Computed values

Nb₅AlP₂ (I4/mcm, no. 140) / r²SCAN / ⟨q_Bader⟩(Nb): 0.68 e / ⟨q_Bader⟩(Al): -0.47 e / ⟨q_Bader⟩(P): -1.47 e
Rh₄Pb₅ (Fmmm, no. 69) / r²SCAN / ⟨q_Bader⟩(Rh): -0.44 e / ⟨q_Bader⟩(Pb): 0.35 e
Ti₂Zn₁₇ (R3̄m, no. 166) / r²SCAN / ⟨q_Bader⟩(Ti): 1.25 e / ⟨q_Bader⟩(Zn): -0.15 e
Pt3BiSbSe2 (C2/m) / r²SCAN / ⟨q_Bader⟩(Pt): -0.38 e / ⟨q_Bader⟩(Bi): 0.76 e / ⟨q_Bader⟩(Sb): 0.81 e / ⟨q_Bader⟩(Se): -0.22 e
TiNb₃Mo₄ (Pmmm, no. 47) / r²SCAN / ⟨q_Bader⟩(Ti): 1.15 e / ⟨q_Bader⟩(Nb): 0.53 e / ⟨q_Bader⟩(Mo): -0.68 e
Y₂PtGa₂ (C2/m, no. 12) / r²SCAN / ⟨q_Bader⟩(Y): 1.68 e / ⟨q_Bader⟩(Pt): -1.84 e / ⟨q_Bader⟩(Ga): -0.76 e
RbAgHfTeSe2 (P21/m) / r2SCAN+rVV10 / ⟨q_Bader⟩(Rb): 0.80 e / ⟨q_Bader⟩(Ag): 0.08 e / ⟨q_Bader⟩(Hf): 2.05 e / ⟨q_Bader⟩(Te): -0.70 e / ⟨q_Bader⟩(Se): -1.12 e
Cs₂NaCmCl₆ (Fm3̄m, no. 225) / r2SCAN+rVV10 / ⟨q_Bader⟩(Cs): 0.89 e / ⟨q_Bader⟩(Na): 0.88 e / average QTAIM charge on Cm: 2.03 e / ⟨q_Bader⟩(Cl): -0.78 e
Ba2GeSe (Cmcm) / r2SCAN+rVV10 / ⟨q_Bader⟩(Ba): 1.30 e / ⟨q_Bader⟩(Ge): -1.14 e / ⟨q_Bader⟩(Se): -1.45 e
ordered Hf₀.₅Zr₀.₅Au₃ (Pmm2, no. 25) / r²SCAN / ⟨q_Bader⟩(Hf): 1.96 e / ⟨q_Bader⟩(Zr): 1.89 e / ⟨q_Bader⟩(Au): -0.64 e
ThHTeI (R3m, no. 160) / r2SCAN+rVV10 / ⟨q_Bader⟩(Th): 2.08 e / ⟨q_Bader⟩(H): -0.61 e / ⟨q_Bader⟩(Te): -0.90 e / ⟨q_Bader⟩(I): -0.57 e
YCu₃S₃ (P3̄1m, no. 162) / r²SCAN / ⟨q_Bader⟩(Y): 1.93 e / ⟨q_Bader⟩(Cu): 0.48 e / ⟨q_Bader⟩(S): -1.12 e
Li3BiO4 (P42/mnm) / r²SCAN / ⟨q_Bader⟩(Li): 0.90 e / ⟨q_Bader⟩(Bi): 2.58 e / ⟨q_Bader⟩(O): -1.32 e
spinel CuHf₂S₄ / r²SCAN / ⟨q_Bader⟩(Cu): 0.59 e / ⟨q_Bader⟩(Hf): 2.11 e / ⟨q_Bader⟩(S): -1.20 e
FeCH₃PO₃·H₂O (P2₁, no. 4) / r2SCAN+rVV10 / ⟨q_Bader⟩(Fe): 1.49 e / ⟨q_Bader⟩(H): 0.28 e / ⟨q_Bader⟩(C): -0.74 e / ⟨q_Bader⟩(P): 3.67 e / ⟨q_Bader⟩(O): -1.46 e
Ti₄ZnN₂ (Cmcm, no. 63) / r²SCAN / ⟨q_Bader⟩(Ti): 1.35 e / ⟨q_Bader⟩(Zn): -1.56 e / ⟨q_Bader⟩(N): -1.91 e
YAu4In (Cmmm) / r²SCAN / ⟨q_Bader⟩(Y): 1.80 e / ⟨q_Bader⟩(Au): -0.65 e / ⟨q_Bader⟩(In): 0.79 e
spinel HgAl₂S₄ / r²SCAN / ⟨q_Bader⟩(Hg): 0.61 e / ⟨q_Bader⟩(Al): 2.36 e / ⟨q_Bader⟩(S): -1.33 e
ErCu₄Ag (F4̄3m, no. 216) / r²SCAN / ⟨q_Bader⟩(Er): 1.59 e / ⟨q_Bader⟩(Cu): -0.30 e / ⟨q_Bader⟩(Ag): -0.41 e
Nb₂Ru₅GeB₂ (P4/mbm, no. 127) / r²SCAN / ⟨q_Bader⟩(Nb): 1.37 e / ⟨q_Bader⟩(Ru): -0.48 e / ⟨q_Bader⟩(Ge): 0.20 e / ⟨q_Bader⟩(B): -0.27 e
C₆H₂O₂Br₄ (P2₁/c, no. 14) / r2SCAN+rVV10 / ⟨q_Bader⟩(C): 0.20 e / ⟨q_Bader⟩(H): 0.63 e / ⟨q_Bader⟩(O): -1.21 e / ⟨q_Bader⟩(Br): -0.02 e
L10 PdPt (P4/mmm, no. 123) / r²SCAN / ⟨q_Bader⟩(Pd): 0.14 e / ⟨q_Bader⟩(Pt): -0.14 e
CsFeI4 (P21/c) / r2SCAN+U+rVV10 / ⟨q_Bader⟩(Cs): 0.84 e / ⟨q_Bader⟩(Fe): 1.13 e / ⟨q_Bader⟩(I): -0.49 e
Tl₂BaCeSe₄ (P2/m, no. 10) / r2SCAN+rVV10 / ⟨q_Bader⟩(Tl): 0.56 e / ⟨q_Bader⟩(Ba): 1.41 e / ⟨q_Bader⟩(Ce): 1.84 e / ⟨q_Bader⟩(Se): -1.09 e